Calculations on V$_2$TaZrSe$_6$ (P3, no. 143) with r²SCAN+rVV10 (remark: the magnetic order is undecided) yield a maximum atomic magnetic moment μ$_{max}$ of 2.18 Bohr magnetons, a saturation magnetisation μ_0M_s of 0.01 T, an absolute DOS spin polarization at E$_F$ of 13 % and a lowest energy among non-FM spin configurations, referenced to FM of -31.5 meV per magnetic atom.
Calculations on Ni$_{13}$Ca$_7$ (Cmcm, no. 63) with r²SCAN (remark: the magnetic order is undecided) yield a maximum atomic magnetic moment μ$_{max}$ of 0.25 Bohr magnetons, a saturation magnetisation μ_0M_s of 0.08 T, an absolute DOS spin polarization at E$_F$ of 19 % and a lowest energy among non-FM spin configurations, referenced to FM of 0.0 meV per magnetic atom.
Calculations on MnPoO3 (R-3) with r²SCAN+U yield a maximum atomic magnetic moment μ$_{max}$ of 4.21 Bohr magnetons, a saturation magnetisation μ_0M_s of 0.00 T and a lowest energy among non-FM spin configurations, referenced to FM of -21 meV per magnetic atom.
Calculations on SrHf2CoP4 (C2/m) with r²SCAN yield a maximum atomic magnetic moment μ$_{max}$ of 1.23 Bohr magnetons, a saturation magnetisation μ_0M_s of 0.00 T, an absolute DOS spin polarization at E$_F$ of 0.00 % and a lowest energy among non-FM spin configurations, referenced to FM of -34 meV per magnetic atom.